Computed values

r²SCAN predicts that CaPdBN (P4/nmm, no. 129) has a ΔHf of -1.04 eV/atom.
r²SCAN gives the Mg5CdO6(10-1) surface (C2/m, no. 12) (O-terminated, with Mg5CdO4 beneath) a depth of empty surface states below the conduction band minimum of 0.59 eV and a mean of the two principal surface stresses (tension positive) of 3.5 N/m.
HSE gives the Cu2MgSiSe2S2(113) surface (Fmm2, no. 42) (Se-terminated, with Si beneath, from the bulk band edges) an ionization energy of 5.95 eV.
HSE gives a pair made of a missing O atom and an Al-on-Si substitution in hafnon (HfSiO4) (remark: shallow levels aren't counted) a highest thermodynamically stable charge state of 2 e and a most negative stable charge state of -3 e.
r²SCAN gives the LaCuO2(10-12) surface (P6_3/mmc, no. 194) (terminated by a half-occupied layer of O, with a half-occupied layer of O and CuO beneath, from the bulk band edges) an ionization energy of 4.64 eV.
HSE predicts that a missing Zn atom in Sr2Zn2O2SeS (P3m1, no. 156) (1c position, (x, y, z) = (2/3, 1/3, 0.26)) (remark: further charges may be stable) has a transition level ε(2+/0) measured from the VBM of 0.62 eV, a transition level ε(2+/0) measured down from the CBM of 2.48 eV, a transition level ε(0/2-) measured from the VBM of 1.24 eV and a transition level ε(0/2-) measured down from the CBM of 1.86 eV.
HSE predicts that a pair made of a Se-on-S substitution and an O-on-S substitution in molybdenite (MoS2) (P6_3/mmc, no. 194) has a M_tot (q = 0) of 0 Bohr magnetons.
r²SCAN predicts that the GdAgGe(10-10) surface (P-62m, no. 189) (terminated by a half-occupied layer of GdAgGe, with Ag beneath) has a shift of the outer Ge atoms toward the vacuum, relative to the slab midplane of 0.07 Å, a shift of the outer Gd atoms toward the vacuum, relative to the slab midplane of -0.14 Å and a shift of the outer Ag atoms toward the vacuum, relative to the slab midplane of -0.32 Å.